DFT results

DFT (PBEsol) predicts that monoclinic Al4GeO8 (C2/m) has a unit-cell edge length a of 11.77 Å, a unit-cell edge length b of 2.932 Å, a lattice parameter c of 9.190 Å, a theoretical density of 3.914 g/cc, a mean nearest-neighbour (NN) spacing of 1.808 Å and a conventional unit-cell parameter β of 124.4 deg. Experiment gives Al4GeO8 (phase not stated) a density of 3.63 g/cm³. DFT (PBEsol) gives orthorhombic LaPt5 (Cmmm) a unit-cell edge length a of 5.378 Å, a unit-cell edge length b of 9.308 Å, a lattice parameter c of 4.375 Å, a theoretical density of 16.90 g/cc, a mean nearest-neighbour (NN) spacing of 2.752 Å and a mean interatomic distance between lanthanum and its 18 nearest neighbouring atoms of 3.345 Å. r2SCAN meta-GGA gives an As atom occupying a Sn lattice site (As_{Sn}) in trigonal SnSi5 (P3m1) (site fraction 1/4) a unit-cell edge length a of 3.948 Å, a lattice parameter c of 9.666 Å, an average of the 4 shortest interatomic distances from the doping site of 2.425 Å and a ΔV/V (per-atom volumes) of -2.554 %. DFT (PBEsol) gives orthorhombic MnVO4 (Cmmm) a unit-cell edge length a of 6.284 Å, a unit-cell edge length b of 6.350 Å, a lattice parameter c of 2.803 Å, a theoretical density of 5.043 g/cc, a mean nearest-neighbour (NN) spacing of 1.881 Å and a separation of the closest pair of atoms of 1.875 Å. r2SCAN meta-GGA gives an As atom occupying a Ge lattice site (As_{Ge}) in monoclinic ordered Ge0.125Si0.875 (Pm) (site fraction 1/4) a unit-cell edge length a of 6.350 Å, a unit-cell edge length b of 3.844 Å, a lattice parameter c of 6.683 Å, an average of the 4 shortest interatomic distances from the doping site of 2.430 Å and a ΔV/V (per-atom volumes) of 0.001 %. DFT (PBEsol) gives hexagonal ZrMoCS (P-6m2) a unit-cell edge length a of 3.309 Å and a lattice parameter c of 11.59 Å. r2SCAN meta-GGA gives a Si atom occupying a Sb lattice site (Si_{Sb}) (site 2 of 2) in trigonal Ga3As2Sb (P3m1) (site fraction 1/6) a unit-cell edge length a of 4.083 Å, a lattice parameter c of 20.20 Å, an average of the 4 shortest interatomic distances from the doping site of 2.380 Å and a ΔV/V (per-atom volumes) of -1.876 %. r2SCAN meta-GGA predicts that a Bi atom occupying a Se lattice site (Bi_{Se}) (next to 4 Cd) in trigonal ZnCd2Se2Te (P3m1) (12.5% Bi doping) has a unit-cell edge length a of 4.343 Å, a lattice parameter c of 10.81 Å, an average of the 4 shortest interatomic distances from the doping site of 2.839 Å and a ΔV/V (per-atom volumes) of 2.248 %. DFT (PBEsol) predicts that CuAu-ordered GaAlN2 (P-4m2) has a unit-cell edge length a of 3.142 Å and a lattice parameter c of 4.423 Å. DFT (PBEsol) gives a Zn atom occupying a Co lattice site (Zn_{Co}) (next to 4 Co, 4 Cu and 4 Nb) in tetragonal NbFeCo3Cu3 (P-4m2) (16.7% Zn doping) a unit-cell edge length a of 3.671 Å, a lattice parameter c of 7.039 Å, an average of the 12 shortest interatomic distances from the doping site of 2.605 Å and a ΔV/V (per-atom volumes) of 2.282 %. DFT (PBEsol) predicts that a Ca atom occupying an Y lattice site (Ca_{Y}) in orthorhombic YAlO3 (yttrium orthoaluminate) (Imma) (site fraction 1/8) has a unit-cell edge length a of 5.180 Å, a unit-cell edge length b of 7.426 Å, a lattice parameter c of 5.253 Å, an average of the 5 shortest interatomic distances from the doping site of 2.377 Å and a ΔV/V (per-atom volumes) of 0.042 %. DFT (PBE) gives a Ni atom occupying a Fe lattice site (Ni_{Fe}) in rhombohedral ScBi2FeO6 (R3) (site fraction 1/4) a unit-cell edge length a of 5.693 Å, a lattice parameter c of 14.32 Å, an average of the 6 shortest interatomic distances from the doping site of 2.025 Å and a ΔV/V (per-atom volumes) of -1.314 %.